Calculated properties

Si(SiH3)3-Cl + HF2⁻ (Si-Cl cleavage in water, cluster model of halogen-etched Si), no added explicit waters, c(etchant) = 1 mol dm⁻³, via an associative pathway
functional: ωB97M-V/SMD//B3LYP-D4
remark: this method missed its lab check; rough, as its top isn't a saddle; with so few waters the barrier may be far off
effective activation Gibbs energy at 25 °C (maximum rise above the lowest preceding minimum, reactants included): 24.2 kJ/mol
log10 k (Eyring, per bond, k in s⁻¹, 25 °C, 1 M etchant): 8.6

aqueous HO2⁻ oxidizing the Si-Si bond of the silicon model cluster SiF3-SiF3, 3 more waters included explicitly, 1 mol dm⁻³ etchant, oxidation proceeds stepwise
functional: r2SCAN-D4/SMD//B3LYP-D4
remark: this method missed its lab check
effective activation Gibbs energy at 25 °C (maximum rise above the lowest preceding minimum, reactants included): 20.1 kJ/mol
log10 k (Eyring, per bond, k in s⁻¹, 25 °C, 1 M etchant): 9.3

wet-etch step in which aqueous F⁻ with NH4⁺ cleaves the Si-Si bond of SiH2(OH)-SiH3 (cluster model of Si), 1 M pre-complexed etchant, +3 explicit H2O, associative route
functional: ωB97M-V/SMD//B3LYP-D4
remark: this method missed its lab check
effective activation Gibbs energy at 25 °C (maximum rise above the lowest preceding minimum, reactants included): 55.8 kJ/mol
log10 of the per-bond transition state theory rate in s⁻¹ at 25 °C with 1 M preformed etchant complex: 3.0

reaction in which water breaks the Si-F bond of aqueous Si(OH)3-F, extra explicit H2O: 6, medium: pure water, mechanism: associative
functional: ωB97M-V/SMD//B3LYP-D4
remark: this method missed its lab check
effective activation Gibbs energy at 25 °C (maximum rise above the lowest preceding minimum, reactants included): 67.9 kJ/mol
log10 k (Eyring, per bond, k in s⁻¹, 25 °C, pure water): 0.9

Mo-O bond breaking by H3PO4(aq) in MoO3 modeled as a MoO2(OH)-OMoO2OH cluster, microsolvated by 2 additional H2O, etchant at 1 M, associative route (new group binds the metal first), not the lowest identified
functional: r2SCAN-D4/SMD//B3LYP-D4
remark: this method missed its lab check; the metal has fewer neighbors than in many solids, so may react far more easily than its film; the metal may hold too few waters; ωB97M-V's barriers on metals are below measured ones; forms with a further bridge, which can be much lower, were left out
effective activation Gibbs energy at 25 °C (maximum rise above the lowest preceding minimum, reactants included): 45.0 kJ/mol

Ge–Ge bond breaking in Ge(GeH3)3–GeH3 by neutral HF accompanied by H3O⁺ in aqueous medium, a molecular model of germanium, 3 additional explicit solvent waters, etchant standard state 1 mol/L, etchant pieces together from the start, dissociative
functional: r2SCAN-D4/SMD//B3LYP-D4
remark: this method missed its lab check; ωB97M-V's barriers for Ge and SiGe are far above those from measured etch rates
effective activation Gibbs energy at 25 °C (maximum rise above the lowest preceding minimum, reactants included): 163.6 kJ/mol
log10 of the per-bond transition state theory rate in s⁻¹ at 25 °C with 1 M preformed etchant complex: -15.9

the aqueous oxidation of the Si-Ge bond of Si(OH)F2-GeH3 (a cluster model of SiGe) by peracetic acid, 3 further explicit waters, etchant at 1 mol/L, multistep oxidation
functional: ωB97M-V/SMD//B3LYP-D4
remark: this method missed its lab check; ωB97M-V's barriers for Ge and SiGe are far above those from measured etch rates
effective activation Gibbs energy at 25 °C (maximum rise above the lowest preceding minimum, reactants included): 63.0 kJ/mol
log10 k (Eyring, per bond, k in s⁻¹, 25 °C, 1 M etchant): 1.7
log10 of the bimolecular Eyring rate constant per bond (L mol⁻¹ s⁻¹, 25 °C, dilute limit): 1.7

silicon native-oxide cluster Si(OSiH3)(SiH3)2-H: Si-H cleavage by aqueous OH⁻ with N(CH3)4⁺, 1 M pre-complexed etchant, +3 explicit H2O, associative route
functional: LC-ωPBE-D3(BJ)/SMD//B3LYP-D4
remark: this method missed its lab check; rough, as its top isn't a saddle
effective activation Gibbs energy at 25 °C (maximum rise above the lowest preceding minimum, reactants included): 41.9 kJ/mol
log10 of the per-bond transition state theory rate in s⁻¹ at 25 °C with 1 M preformed etchant complex: 5.5

In–O bond cleavage in InF2(H2O)-OIn(OH)2(H2O) (a cluster model of In2O3) by F⁻ in aqueous solution, microsolvated by 3 additional H2O, etchant at 1 M, associative route (new group binds the metal first), not the lowest identified
functional: ωB97M-V/C-PCM//B3LYP-D4
remark: this method missed its lab check; the metal has fewer neighbors than in many solids, so may react far more easily than its film; the metal may hold too few waters; ωB97M-V's barriers on metals are below measured ones; forms with a further bridge, which can be much lower, were left out
effective activation Gibbs energy at 25 °C (maximum rise above the lowest preceding minimum, reactants included): 59.2 kJ/mol

aqueous cleavage of the Si-O bond of Si(OH)3-OB(OH)3⁻ (a cluster model of borosilicate glass) by HF with H3PO4, 1 M pre-complexed etchant, +3 explicit H2O, associative route
functional: r2SCAN-D4/SMD//B3LYP-D4
remark: this method missed its lab check
effective activation Gibbs energy at 25 °C (maximum rise above the lowest preceding minimum, reactants included): 56.4 kJ/mol
log10 of the per-bond transition state theory rate in s⁻¹ at 25 °C with 1 M preformed etchant complex: 2.9

aqueous cleavage of the Si-N bond of Si(NH2)(OH)2-NH2 (a cluster model of silicon nitride) by the HO2⁻ anion with its O-O bond intact, 3 additional explicit waters, etchant concentration 1 mol/L, associative mechanism, alternative to the lowest-energy path located
functional: DLPNO-CCSD(T)/CBS//B3LYP-D4 plus ωB97M-V/SMD solvation
remark: this method missed its lab check; ωB97M-V's Si-N barriers are far below those from measured etch rates
effective activation Gibbs energy at 25 °C (maximum rise above the lowest preceding minimum, reactants included): 45.0 kJ/mol

Si(SiH3)3-Br + HF2⁻ (Si-Br cleavage in water, cluster model of halogen-etched Si), 6 added explicit waters, c(etchant) = 1 mol/L, along the associative path
functional: LC-ωPBE-D3(BJ)/SMD//B3LYP-D4
remark: this method missed its lab check
effective activation Gibbs energy at 25 °C (maximum rise above the lowest preceding minimum, reactants included): 29.0 kJ/mol
log10 k (Eyring, per bond, k in s⁻¹, 25 °C, 1 M etchant): 7.7